Simulation summary

Crystal	Space group	Method	Remark	Formation energy [eV per atom]
Ba5 In8 La2 Sr1	I4/mmm, #139	DFT-HSE06	-	-0.49
Hf4O5	I4/m	DFT (LDA)	doubtful: it includes the strain energy of another functional's geometry	-3.05
Cu1 S8 W2 Zn1	C2, #5	BEEF-vdW	doubtful: it includes the strain energy of another functional's geometry	-0.32
Hg1 Mg2 Se5 Zn2	R3m, #160	r2SCAN+SOC	doubtful: it includes the strain energy of another functional's geometry	-0.96
F2 Nb1 S2	P-1, #2	DFT (LDA)	doubtful: it includes the strain energy of another functional's geometry	-2.01
Bi2In2Te3S3	Pm	r2SCAN+D3(BJ)	-	-0.44
Mg5 Ni1 Zn4	P4/mmm, #123	WC	doubtful: it includes the strain energy of another functional's geometry	-0.06
Pb8Bi4I3Br	R-3m	PET-MAD-S 1.6 (machine-learned potential)	-	-0.35